Computed values

Calculations on a neutral nickel vacancy (5-fold site) in Ga4CuNi3Ca2 (P-4m2, #115) (30-atom cell, μ_i = μ_i(pure element)) with DFT-LDA (remark: doubtful: it includes the strain energy of another functional's geometry) yield a defect formation energy of 0.86 eV.
With r²SCAN+D3(BJ)-ATM, we obtain for a neutral interstitial hydrogen atom in Hf6O (P-31m, #162) (in the hafnium-rich limit, using a cell of 28 atoms) a defect formation energy of -0.44 eV.
Calculations on a neutral boron vacancy in Ni3MgB (Pm-3m, #221) (35-atom cell, μ_i = μ_i(pure element)) with r²SCAN+rVV10 yield a defect formation energy of -0.14 eV.
Calculations on a neutral zinc-on-scandium antisite defect in ZnNiRhSc (F-43m, #216) (32-atom cell, μ_i = μ_i(pure element)) with DFT (PBEsol) yield a defect formation energy of 0.83 eV.
With PET-OMAD-S (machine-learned potential), we obtain for a neutral copper vacancy in Cu4AuZr (F-43m, #216) (24-atom cell, μ_i = μ_i(pure element)) a defect formation energy of 0.96 eV.
Calculations on a neutral Li interstitial in LaY3O6 (R3) (30-atom cell, from the pure elements) with OFR2 (remark: doubtful: it includes the strain energy of another functional's geometry) yield a defect formation energy of 1.55 eV.
With DFT-LDA, we obtain for a neutral O interstitial in CaLa2SbN (P4/mmm) (30-atom cell, from the pure elements) (remark: doubtful: it includes the strain energy of another functional's geometry) a defect formation energy of -4.08 eV.
With r²SCAN+SOC, we obtain for a neutral Hf-on-Ir antisite in Ca2HfIr3 (P63/mmc) (36-atom cell, from the pure elements) (remark: doubtful: it includes the strain energy of another functional's geometry) a defect formation energy of 1.81 eV.
With PET-OMat-S (machine-learned potential), we obtain for a neutral rhodium self-interstitial in AgRh2Se4 (I4_1/amd, #141) (28-atom cell, μ_i = μ_i(pure element)) a defect formation energy of 1.05 eV.
With DFT (PBEsol), we obtain for a neutral niobium-on-vanadium antisite defect in VNbP (P31m, #157) (27-atom cell, μ_i = μ_i(pure element)) a defect formation energy of 0.66 eV.
Calculations on a neutral carbon vacancy (next to 3 Nb and 3 Ti) in Al2Nb2Ti3C3 (R-3m, #166) (40-atom cell, μ_i = μ_i(pure element)) with r²SCAN+D3(BJ) yield a defect formation energy of 2.38 eV.
With DFT (PBEsol), we obtain for a neutral sulfur-on-tellurium antisite defect (site 1 of 5) in Zn6STe5 (Pm, #6) (24-atom cell, μ_i = μ_i(pure element)) a defect formation energy of -0.50 eV.
With DFT (PBEsol), we obtain for a neutral gold self-interstitial in PbAuNaSe2 (P-1, #2) (30-atom cell, μ_i = μ_i(pure element)) a defect formation energy of 1.36 eV.
Calculations on a neutral silicon-on-nickel antisite defect in orthorhombic NiTiSi (Pnma, #62) (24-atom cell, μ_i = μ_i(pure element)) with SOGGA (remark: doubtful: it includes the strain energy of another functional's geometry) yield a defect formation energy of 0.89 eV.
With MACE-MPA-0 (machine-learned potential), we obtain for a neutral H interstitial in Ta6WC7 (P-1) (42-atom cell, from the pure elements) a defect formation energy of 1.44 eV.
Calculations on a neutral phosphorus-on-arsenic antisite defect (site 2 of 3) in Nb5Ta3As3P5 (Cm, #8) (32-atom cell, μ_i = μ_i(pure element)) with DFT (r2SCAN) yield a defect formation energy of -0.59 eV.
With r²SCAN+rVV10, we obtain for a neutral Ni vacancy (6-fold site) in ScNiAl (P31m) (27-atom cell, from the pure elements) a defect formation energy of 1.15 eV.
Calculations on a neutral titanium vacancy (site 2 of 3) in H2Ti6O13 (C2/m, #12) (42-atom cell, μ_i = μ_i(pure element)) with GAM (remark: doubtful: it includes the strain energy of another functional's geometry) yield a defect formation energy of 13.71 eV.
Calculations on a neutral niobium-on-zirconium antisite defect in VNb4ZrN6 (R3, #146) (48-atom cell, μ_i = μ_i(pure element)) with r²SCAN-L (remark: doubtful: it includes the strain energy of another functional's geometry) yield a defect formation energy of 0.93 eV.
With r²SCAN+D3(BJ), we obtain for a neutral interstitial hydrogen atom in Mo3WS6Se2 (Imm2, #44) (24-atom cell, μ_i = μ_i(pure element)) a defect formation energy of 1.40 eV.
With DFT (r2SCAN), we obtain for a neutral sulfur vacancy (site 6 of 8) in MoWV2S8 (P3m1, #156) (36-atom cell, μ_i = μ_i(pure element)) (remark: doubtful: it includes the strain energy of another functional's geometry) a defect formation energy of 3.19 eV.
Calculations on a neutral molybdenum vacancy (site 1 of 3) in MoW (Amm2, #38) (in the molybdenum-rich limit, using a cell of 36 atoms) with DFT (PBEsol) (remark: doubtful) yield a defect formation energy of 3.39 eV.
Calculations on a neutral chromium-on-lithium antisite defect (site 2 of 2) in CrLi5Cl8 (Cmmm, #65) (28-atom cell, μ_i = μ_i(pure element)) with MS1 (remark: doubtful: it includes the strain energy of another functional's geometry) yield a defect formation energy of 3.12 eV.
With vdW-DF2, we obtain for a neutral gallium-on-scandium antisite defect (site 1 of 2) in GaSc2Y3N6 (Cm, #8) (36-atom cell, μ_i = μ_i(pure element)) (remark: doubtful: it includes the strain energy of another functional's geometry) a defect formation energy of 4.61 eV.